Computed values

PBEsol+SOC run on titanium(IV) oxide-II (Pbcn), substitutional Ag impurity at the Ti site (Ag_Ti), dopant: Ag, 25% (remark: doubtful: the moment doesn't fit the electron count, so bands are partly filled on this k-mesh) finished: net magnetic moment of the simulation cell (spin only) = 0.759 Bohr magnetons, maximum site-projected spin moment = 0.226 Bohr magnetons, max. abs. orbital moment on a single atom = 0.017 Bohr magnetons
r2SCAN+D3(BJ)-ATM run on ferroelectric rubidium dihydrogen orthophosphate, substitutional N impurity at the O site (N_O) (next to 1 H and 1 P), 1-in-16 replacement (remark: doubtful: the cell isn't fully relaxed) finished: net magnetic moment of the simulation cell (spin only) = 1 Bohr magnetons, maximum site-projected spin moment = 0.294 Bohr magnetons
DFT (LDA) run on tetragonal TiZn₂O₄, B-on-Zn substitution (4-fold site), 1 out of 8 (remark: doubtful) finished: net magnetic moment of the simulation cell (spin only) = 0.000 Bohr magnetons, maximum site-projected spin moment = 0.000 Bohr magnetons
r2SCAN+rVV10 run on CrRh7 (Fm-3m), neutral Cr vacancy, 32-atom cell (remark: doubtful) finished: net magnetic moment of the simulation cell (spin only) = 5.291 Bohr magnetons
DFT (PBEsol) run on CsF7Sc2 (Cmmm), substitutional Ti impurity at the Sc site (Ti_Sc), 1-in-8 replacement finished: net magnetic moment of the simulation cell (spin only) = 1 Bohr magnetons, maximum site-projected spin moment = 0.747 Bohr magnetons
PBEsol+SOC run on BeMgSe2 (I-42d), substitutional As impurity at the Se site (As_Se), 1-in-16 replacement finished: net magnetic moment of the simulation cell (spin only) = 0.992 Bohr magnetons, maximum site-projected spin moment = 0.284 Bohr magnetons, max. abs. orbital moment on a single atom = 0.025 Bohr magnetons
DFT (PBEsol) run on lanthanum scandium oxide (P-6m2), neutral La vacancy defect (Vac_La), 45-site supercell (remark: doubtful: the moment doesn't fit the electron count, so bands are partly filled on this k-mesh) finished: net magnetic moment of the simulation cell (spin only) = 2.749 Bohr magnetons, maximum site-projected spin moment = 0.119 Bohr magnetons
r2SCAN+rVV10 run on stannite Cu2HgSe4Sn, substitutional Cr impurity at the Cu site (Cr_Cu), 1-in-8 replacement (remark: doubtful: the moment doesn't fit the electron count, so bands are partly filled on this k-mesh) finished: net magnetic moment of the simulation cell (spin only) = 4.63 Bohr magnetons, maximum site-projected spin moment = 3.842 Bohr magnetons
TM run on AsBiNiO5 (P-1), neutral antisite Ni on the As sublattice (Ni_As), 32-site supercell finished: net magnetic moment of the simulation cell (spin only) = 9 Bohr magnetons, maximum site-projected spin moment = 1.620 Bohr magnetons
DFT (r2SCAN) run on Fr2H4Mg (I4/mmm), neutral H vacancy defect (Vac_H) (6-fold site), 35-site supercell finished: net magnetic moment of the simulation cell (spin only) = 1 Bohr magnetons, maximum site-projected spin moment = 0.019 Bohr magnetons
hybrid DFT (HSE06) run on Cu2MgMnS4 (I-42m), substitutional Ag impurity at the Cu site (Ag_Cu), 1-in-8 replacement finished: net magnetic moment of the simulation cell (spin only) = 12 Bohr magnetons, maximum site-projected spin moment = 3.712 Bohr magnetons
DFT (PBEsol) run on MgNi4O8 (R-3m), substitutional Ag impurity at the Ni site (Ag_Ni) (site 2 of 2), 1-in-8 replacement (remark: doubtful: the moment doesn't fit the electron count, so bands are partly filled on this k-mesh) finished: net magnetic moment of the simulation cell (spin only) = 1.939 Bohr magnetons, maximum site-projected spin moment = 1.522 Bohr magnetons
EV93 run on Ga4Al2BP7 (R3m), Ge substituting for Al (site 2 of 2), 1 in 6 (remark: doubtful: the moment doesn't fit the electron count, so bands are partly filled on this k-mesh) finished: net magnetic moment of the simulation cell (spin only) = 0.504 Bohr magnetons, maximum site-projected spin moment = 0.070 Bohr magnetons
HISS run on cobaltous fluoride (Pa-3), neutral Co vacancy defect (Vac_Co), 24-site supercell (remark: not the ground state) finished: net magnetic moment of the simulation cell (spin only) = 23 Bohr magnetons, maximum site-projected spin moment = 3.381 Bohr magnetons
hybrid DFT (HSE06) run on Cl6K2LiSc (I4/m), substitutional Ba impurity at the K site (Ba_K), 1-in-10 replacement finished: net magnetic moment of the simulation cell (spin only) = 1 Bohr magnetons
DFT (LDA) run on ZrTiS4 (C2/m), Br substituting for S (next to 2 Ti and 1 Zr), 1 in 24 (remark: doubtful) finished: net magnetic moment of the simulation cell (spin only) = 0.014 Bohr magnetons, maximum site-projected spin moment = 0.003 Bohr magnetons
DFT (r2SCAN) run on MgZrNb2O8 (P2), neutral Nb vacancy (site 2 of 2), 48-atom cell finished: net magnetic moment of the simulation cell (spin only) = 5 Bohr magnetons, maximum site-projected spin moment = 1.236 Bohr magnetons
HISS run on Br6CuZr (C2), neutral Br vacancy defect (Vac_Br) (next to 1 Cu), 32-site supercell finished: net magnetic moment of the simulation cell (spin only) = 3 Bohr magnetons, maximum site-projected spin moment = 0.593 Bohr magnetons
DFT (PBEsol) run on nickel orthovanadate (Cmce), substitutional Pt impurity at the vanadium site (Pt_V), 1-in-4 replacement (remark: doubtful: the moment doesn't fit the electron count, so bands are partly filled on this k-mesh) finished: net magnetic moment of the simulation cell (spin only) = 8.877 Bohr magnetons, maximum site-projected spin moment = 1.351 Bohr magnetons
DFT (r2SCAN) run on Ba7OSb4 (C2/m), neutral Ba vacancy defect (Vac_Ba) (site 4 of 4), 36-site supercell finished: net magnetic moment of the simulation cell (spin only) = 2 Bohr magnetons, maximum site-projected spin moment = 0.293 Bohr magnetons
HISS run on indium orthoniobate (P2/c), substitutional Zr impurity at the In site (Zr_In), 1-in-4 replacement (remark: doubtful) finished: net magnetic moment of the simulation cell (spin only) = 1 Bohr magnetons
DFT (PBEsol) run on H4PtSr2 (I4/mmm), substitutional Co impurity at the Pt site (Co_Pt), 1-in-5 replacement finished: net magnetic moment of the simulation cell (spin only) = 1 Bohr magnetons
optB88-vdW run on L12-ordered CoPt3, substitutional Rh impurity at the Co site (Rh_Co), 1-in-8 replacement (remark: doubtful) finished: net magnetic moment of the simulation cell (spin only) = 19.97 Bohr magnetons
DFT (PBEsol) run on Al3Ga5P8 (Cm), substitutional Ge impurity at the P site (Ge_P) (site 4 of 8), 1-in-16 replacement (remark: doubtful: the moment doesn't fit the electron count, so bands are partly filled on this k-mesh) finished: net magnetic moment of the simulation cell (spin only) = 0.555 Bohr magnetons, maximum site-projected spin moment = 0.105 Bohr magnetons